First-principles data

HSE06 on r²SCAN geometries gives a Zn atom (bonded to 5 O; 2.81 Å from the defect) at an O vacancy holding two H (charge +2; as one H on metal and a hydroxyl; the missing O was bonded to 2 Ga and 1 Zn; nearest metals Ga at 1.7 Å, Zn at 2.1 Å, Ga at 2.9 Å, Ga at 3.1 Å and Zn at 3.3 Å) in amorphous InGaZnO_x (In/Ga/Zn molar ratio 1/2/1) (remark: such values missed their lab check; a learned potential made the glass; includes a lasting rearrangement of the glass) a C_Q(⁶⁷Zn) of -7.7 MHz. r²SCAN on HSE06 geometries predicts that Be_Si–Be_Si in 4H-carborundum (4H polytype, charge -1, spin 1/2, on the hexagonal site of Si and the hexagonal site of Si, about C1 symmetry, nucleus: C with 3 Si at 1.86 to 1.87 Å, with the most spin) has a spin-up minus spin-down electron count in the atom's Voronoi cell of 0.478 electrons. PBEsol on HSE06 geometries gives V_Si in zircon (ZrSiO4) (charge 0, spin 1, about C1 symmetry, nucleus: Si with 4 O at 1.62 to 1.64 Å, 3.07 Å from the atom with the most spin) (remark: a lower, rearranged state exists; the state is in doubt; the isotropic part lacks core polarization) an isotropic hyperfine constant a(²⁹Si) of 0.71 MHz and an anisotropic HF interaction constant b for ²⁹Si (defined by A∥ = a + 2b) of -0.38 MHz. optB88-vdW//rev-vdW-DF2 gives the NH3* + O* → NH2* + OH* reaction on η2-phase CuAl(001) (Al/Cu-terminated, b < c < a) (remark: the same calculation in rev-vdW-DF2 missed its lab check; a lower minimum lies just before the saddle; the top lies below the separated reactants or products) an activation energy Ea (reference: reactants adsorbed separately) of -0.04 eV. HSE06 predicts that O vacancy in amorphous In–Sb–O with a cation ratio In:Sb of 5:1 (mean across sites) (remark: a learned potential made the glass; not checked against measurements; the RPA puts such levels lower in energy; some of its traps are shallow in r2SCAN, and may ionise in a larger cell; leaves out sites that trap nothing; at some sites another trap is over 1 eV lower) has a (0/2+) level's depth below the conduction band minimum of -0.41 eV, an E_CBM − ε(+2/0), with any energy-lowering hop made in each charge state of -0.63 eV and a trap depth of ε(+2/0) below the CBM, no hop between the two charge states of -0.26 eV. r²SCAN+rVV10 predicts that the band of the skeletal bend at Hf bonded to six O (mixed with the Mo-O stretch of O bonded to two Hf and Mo; skeletal bend at Mo bonded to Cl and five O; one mode per cell) at the reacting site before the step O-H* + O-MoO2Cl* → (O)2MoO2* + HCl (earlier: MoO2Cl2 binds at O-H and loses Cl as HCl) on hydroxylated monoclinic HfO2(001), with 7.6 bridging OH per nm² (1.1 nm² cell) (remark: less sure, as it couples to atoms that were held) has a weight of the assigned motion in the band of 18 %. RPBE//r²SCAN+rVV10 gives the reaction H(g) → H(surface) on diamond(111), with one H on each top C atom, after adsorbing 4.6 H per nm² (surface unit cell of 0.88 nm²) (remark: r2SCAN+rVV10 missed its lab check on metals; a rebuilt layer, which a real surface needn't reach) an average reaction energy from zero to this coverage of -1.37 eV. rev-vdW-DF2 gives the reaction SiFN(CH3)2* → N(CH3)2* + SiF* on Si/Ti-terminated Ti5Si3(0001) (remark: this method missed its lab check; the program warned about an electronic state) a forward activation barrier from the adsorbed reactant of 1.33 eV.